When substitutional germanium on the gallium site (Ge_Ga) in V3GaC2 (space group P63/mmc) (1/8 substitution) is calculated with OFR2 (remark: doubtful: it includes the strain energy of another functional's geometry), the substitution energy is 0.24 eV.
When Ta substituting for Sn in stannite Cu2CdSnSe4 (space group I-42m) (1 in 4) is calculated with DFT (r2SCAN), the substitution energy is 0.04 eV.
When substitutional sulfur on the oxygen site (S_O) (4-fold site) in KLaTi2O6 (space group C2/m) (1/18 substitution) is calculated with SevenNet-0+D3(BJ) (machine-learned potential), the substitution energy is 2.50 eV.
We ran vdW-DF-C09 on substitutional zinc on the aluminum site (Zn_Al) (site 2 of 2) in In2AlP3 (space group Pm) (1/4 substitution) (remark: doubtful: it includes the strain energy of another functional's geometry) and found that its substitution energy is 1.41 eV.
When substitutional aluminum on the gallium site (Al_Ga) in Mg2RuGa3 (space group R-3m) (1/12 substitution) is calculated with DFT (PBEsol), the substitution energy is -0.04 eV.
We ran SCAN+rVV10 on Ga substituting for Si (site 2 of 3) in Ca2Ir3PtSi4 (space group C222) (1 in 12) (remark: doubtful: it includes the strain energy of another functional's geometry) and found that its substitution energy is 0.53 eV.
When substitutional silver on the titanium site (Ag_Ti) in Ti3Se4 (space group P63/m) (1/12 substitution) is calculated with hybrid DFT (HSE06) (remark: doubtful: it includes the strain energy of another functional's geometry), the substitution energy is 2.95 eV.
We ran DFT (r2SCAN) on substitutional silicon on the gallium site (Si_Ga) (8-fold site) in Y3Ir2Ga9 (space group C2/m) (1/18 substitution) and found that its substitution energy is 0.33 eV.